Computed values

Q: What does r²SCAN+rVV10 give for Ti cluster with 6 atoms on Ir(111) (lowest heaped or upright form)?
A: The shortest Ti-Ti bond length in the cluster is 2.56 Å, the d_min(Ir_surf) is 2.33 Å, the Q_Bader of the cluster is 5.07 e, the net spin magnetisation of the cluster by Hirshfeld partitioning is 2.9 μB and the E_adh (vs. isolated cluster at its as-adsorbed geometry, positive if bound) is 23.14 eV.

Q: What does r²SCAN+rVV10 give for perovskite SrTiO3 with 1 Hf for Ti in 4 formula units ((111) film at 0% biaxial strain, space group P1) (remark: not checked against measurements; for one orientation of the dopants)?
A: The O character of the VBM is 0.98, the normalized projection of the CBM onto Ti atoms is 0.93 and the normalized projection of the CBM onto O atoms is 0.05.

Q: What does r²SCAN give for the vacancy–Sn complex (V_{N}–Sn_{Ga}) in wurtzite gallium nitride (P6₃mc) (charge 0) (remark: the vacancy's electrons may be shared out unevenly)?
A: The Bader charge on a single Ga atom at 3.1 Å from the defect centre is 1.60 e, the Bader charge on a single N atom at 3.2 Å from the defect centre is -1.59 e, the Ga Bader charge (mean of 2 atoms, 3.4 Å from defect centre) is 1.61 e, the Bader charge on a single N atom at 3.5 Å from the defect centre is -1.61 e, the Bader charge on a single N atom at 3.6 Å from the defect centre is -1.59 e and the Bader charge on a single N atom at 3.7 Å from the defect centre is -1.59 e.

Task: estimate the rev-vdW-DF2//r²SCAN+rVV10 result for the reaction O-SiMe3* + O → O-SiMe2(CH2)* + OH (hydrogen abstraction by a radical; following O-H* + SiMe3(NMe2) → O-SiMe3* + HNMe2; the grafted Si is bonded to one O of the surface) on hydroxylated α-cristobalite SiO₂(101) with 4.9 single silanols per nm² (1.63 nm² cell) (remark: not checked against measurements).
Answer: E_a (relative to the adsorbed state) -0.03 eV and saddle-point energy relative to the separated reactants -0.14 eV

Task: estimate the r²SCAN (VASP) result for interstitial H at the (4,1) stacking fault on the (0001) plane of silicon carbide (P6₃mc) (4H polytype, Zhdanov numbers counted towards the Si face, charge +1) (remark: not checked against measurements; uncertain by about 0.005 eV from the potential step across the fault).
Answer: energy of segregation from the guest's lower-energy side of the polar fault to its preferred site within or next to the fault (negative when bound) 0.003 eV

Task: estimate the ωB97X-D3(BJ) result for gaseous Nb(O)H3⁻ (doublet, anion of: trihydridooxoniobium).
Answer: minimum H atomic spin population (Hirshfeld) 0.01 and maximum Hirshfeld spin population ρ_s(H) 0.03

Task: estimate the r²SCAN+rVV10 result for (benzene)(1,3-cyclohexadiene)ruthenium adsorbed on bare Mo(110) (coverage 0.89 per nm², intact) (remark: partly dissociated, with a bond stretched by over 18%).
Answer: surface deformation energy 0.57 eV, deformation energy of the adsorbate 7.35 eV, adsorbate-surface interaction energy relative to the deformed fragments -11.66 eV and dispersion component of the adsorption energy from the nonlocal correlation functional -1.25 eV

Q: What does r²SCAN give for Al on the Si site at the (113) twin boundary in C54 TiSi₂ (substituting on the most compressed Si site, one solute atom per 0.72 nm², with a the shortest axis and c the longest) (remark: not checked against measurements)?
A: The E_seg relative to a substitutional site in bulk TiSi₂ (negative if bound) is 0.25 eV.

Task: estimate the PBE0-D3(BJ) result for gaseous Mo(tBu)F5.
Answer: permanent dipole moment 3.98 D, HOMO level -8.27 eV, calculated ΔE_HOMO-LUMO 3.96 eV, zero-point correction 351.4 kJ/mol, molar entropy under standard conditions of pressure, 298 K 463 J/(mol K) and harmonic IR peak position of the most intense band 724 cm-1

Q: What does harmonic free energies on RPBE//rev-vdW-DF2 give for the CO* adlayer on Si-terminated ZrSi₂(021) (cell axes c < a < b) (0.92 nm² cell) (remark: not checked against measurements; rough, and ignores reactions)?
A: The θ_eq(200 °C, 10 Pa CO) is 0.0 per nm², the θ_eq(300 °C, 10 Pa CO) is 0.0 per nm² and the θ_eq(400 °C, 10 Pa CO) is 0.0 per nm².

Q: What does r²SCAN+rVV10 give for one CO2 molecule in amorphous SiN:H network in which H makes up 20% of the atoms (Si₄₄N₆₂H₂₆ cell) (at one cell's lowest site, centred 2.26 Å from the nearest atom of the undisturbed glass, closest contact O to H 2.23 Å, at rest) (remark: the glass is a bond-switching model; for the intact gas, which may also react with the glass)?
A: The net Bader charge on the molecule is -0.03 e, the internuclear distance of the longest bond in the molecule is 1.171 Å, the largest single-atom displacement of the glass network is 1.32 Å and the distortion energy of the glass matrix is 0.05 eV.

Q: What does HSE give for a Si_3≡C• defect near the interface of SiO₂ on the polar faces of 4H-SiC (0.9 Å into the 4H-SiC from interface 2, the C face, (000-1), of 4H-SiC against SiO2) (remark: one site in one model; shallow levels aren't counted)?
A: The stable charge state at the VBM of 4H-SiC is 0.00 e and the stable charge state for E_F at the 4H-SiC conduction band minimum is -1 e.